[HSE06] GaF3 (gallium fluoride) (R-3c, #167), substitutional O on the F site (O_{F}): (+/0) level relative to the valence band maximum = 2.00 eV, donor ionization energy (+/0) = 5.74 eV, acceptor ionization energy (0/-) = 4.74 eV, (0/-) level's depth below the conduction band minimum = 3.01 eV
[r²SCAN with HSE06 band edges] Mg2HgS3 (Fdd2, #43), Mg vacancy defect (Vac_{Mg}), Wyckoff position 8a (0, 0, 0) (remark: further charges may be stable): (4+/2+) level relative to the valence band maximum = 0.47 eV, (4+/2+) level's depth below the conduction band minimum = 2.28 eV, (2+/0) level relative to the valence band maximum = 1.02 eV, (2+/0) level's depth below the conduction band minimum = 1.73 eV, (0/2-) level relative to the valence band maximum = 1.46 eV, (0/2-) level's depth below the conduction band minimum = 1.29 eV
[r2SCAN] Nd2Ni2In(100) surface (P4/mbm, #127), outermost layer Nd, subsurface Ni: γ_surf = 1.3 J/m2
[r2SCAN] rhombohedral lanthanum aluminate(10-14) surface (R-3c, #167), outermost layer O, subsurface LaAlO: γ_surf = 1.6 J/m2
[r²SCAN with HSE06 band edges] BaAgSeF (P4/nmm, #129), substitutional K on the Ba site (K_{Ba}): acceptor ionization energy (0/-) = 0.07 eV, (0/-) level's depth below the conduction band minimum = 2.19 eV
[r2SCAN] La2PtCuSn4(113) surface (Amm2, #38), outermost layer half a plane of Cu, subsurface Pt: E_vac − EF = 3.8 eV
[HSE06] monoclinic zirconia, substitutional N on the O site complexed with substitutional Sc on the Zr site (N_{O}–Sc_{Zr}) (remark: another spin is within 0.1 eV): defect magnetic moment μ in the q = +2 state = 0 μB
[HSE06] BaSr3Bi2O(107) surface (I4mm, #107), outermost layer Bi, subsurface Ba, Sr, O (out of SrO) and Sr, from the bulk band edges: VBM depth below vacuum = 3.3 eV
[HSE06] Al4SnSe7 (Pc), Fe on Al's site, site 2a at 0.5 0.07 0.0: acceptor ionization energy (0/-) = 0.99 eV, (0/-) level's depth below the conduction band minimum = 2.22 eV, (-/2-) level relative to the valence band maximum = 3.18 eV, (-/2-) level's depth below the conduction band minimum = 0.03 eV
[r2SCAN] YCuAl(0001) surface (P-62m, #189), outermost layer Y3Cu, subsurface Cu2Al3: E_vac − EF = 3.2 eV
[r²SCAN+rVV10 with HSE06 band edges] cubic indium arsenide (F-43m, #216), In self-interstitial (In_{i}) (remark: further charges may be stable): number of unpaired spins in charge state +2 = 1
[r²SCAN with HSE06 band edges] SrAgP (P6_3/mmc, #194), substitutional O on the P site (O_{P}): number of unpaired spins in charge state +1 = 0.00, number of unpaired spins in charge state 0 = 1, number of unpaired spins in charge state -1 = 0.00